First-principles data

At the DFT (r2SCAN) level, a neutral missing Fe atom in Nb6FeRh (Pm-3, no. 200) (simulation box of 32 atoms) shows a mean radial displacement of the defect's first coordination shell (positive outward) of 0.054 Å and a maximum host-atom displacement of 0.059 Å. At the DFT (r2SCAN) level, a neutral Mg vacancy in MgHgSe2 (P21/m) (32-atom cell) shows a mean radial displacement of the defect's first coordination shell (positive outward) of -0.002 Å and a maximum host-atom displacement of 0.373 Å. According to DFT (r2SCAN), a neutral Lu-on-Ra antisite in Ra2LuMoO6 (Fm-3m) (40-atom cell) has a mean radial displacement of the defect's first coordination shell (positive outward) of -0.141 Å and a maximum host-atom displacement of 0.143 Å. At the DFT (r2SCAN) level, a neutral Mn vacancy in MnGaAl (P42/mmc) (24-atom cell) shows a mean radial displacement of the defect's first coordination shell (positive outward) of -0.040 Å and a maximum host-atom displacement of 0.078 Å. At the DFT (r2SCAN) level, a neutral missing Zr atom in ZrTi3Au4 (P4mm, no. 99) (simulation box of 32 atoms) shows a mean radial displacement of the defect's first coordination shell (positive outward) of -0.097 Å and a maximum host-atom displacement of 0.361 Å. According to DFT (r2SCAN), a neutral Ta-on-Cu antisite in Ta3Cu (Pm-3n, no. 223) (simulation box of 32 atoms) has a mean radial displacement of the defect's first coordination shell (positive outward) of 0.032 Å and a maximum host-atom displacement of 0.033 Å. At the DFT (r2SCAN) level, a neutral missing K atom in KAuI4 (P2_1/c, no. 14) (simulation box of 24 atoms) shows a mean radial displacement of the defect's first coordination shell (positive outward) of -0.057 Å and a maximum host-atom displacement of 0.270 Å. According to DFT (r2SCAN), a neutral Ti-on-Nb antisite in Ti2Nb2C3 (P-1, no. 2) (simulation box of 28 atoms) has a mean radial displacement of the defect's first coordination shell (positive outward) of -0.023 Å and a maximum host-atom displacement of 0.033 Å. According to DFT (r2SCAN), a neutral Mg-on-Nb antisite in Mg2NbIr (F-43m, no. 216) (simulation box of 64 atoms) has a mean radial displacement of the defect's first coordination shell (positive outward) of 0.052 Å and a maximum host-atom displacement of 0.171 Å. At the DFT (r2SCAN) level, a neutral S-on-Se antisite in Zn4S2SeTe (I-4, no. 82) (simulation box of 32 atoms) shows a mean radial displacement of the defect's first coordination shell (positive outward) of -0.084 Å and a maximum host-atom displacement of 0.085 Å. At the DFT (r2SCAN) level, a neutral missing As atom (site 2 of 3) in Ga2Al4As3Sb3 (Pm, no. 6) (simulation box of 24 atoms) shows a mean radial displacement of the defect's first coordination shell (positive outward) of -0.131 Å and a maximum host-atom displacement of 0.862 Å. At the DFT (r2SCAN) level, a neutral Se vacancy (6-fold site) in KCu3Se2 (C2/m) (36-atom cell) shows a mean radial displacement of the defect's first coordination shell (positive outward) of -0.207 Å and a maximum host-atom displacement of 0.861 Å. At the DFT (r2SCAN) level, a neutral missing O atom in Y6In2NO (Fm-3m, no. 225) (simulation box of 40 atoms) shows a mean radial displacement of the defect's first coordination shell (positive outward) of 0.032 Å and a maximum host-atom displacement of 0.032 Å. At the DFT (r2SCAN) level, a neutral missing Fe atom in NbFeB4 (P6/mmm, no. 191) (simulation box of 24 atoms) shows a mean radial displacement of the defect's first coordination shell (positive outward) of -0.012 Å and a maximum host-atom displacement of 0.032 Å. At the DFT (r2SCAN) level, a neutral Cu-on-Ni antisite in BaNiCu2 (R3m, no. 160) (simulation box of 32 atoms) shows a mean radial displacement of the defect's first coordination shell (positive outward) of 0.011 Å and a maximum host-atom displacement of 0.041 Å. According to DFT (PBEsol), a neutral missing Zn atom in Sr3Pt4Zn4 (I-42m, no. 121) (simulation box of 33 atoms) has a mean radial displacement of the defect's first coordination shell (positive outward) of -0.442 Å and a maximum host-atom displacement of 1.035 Å.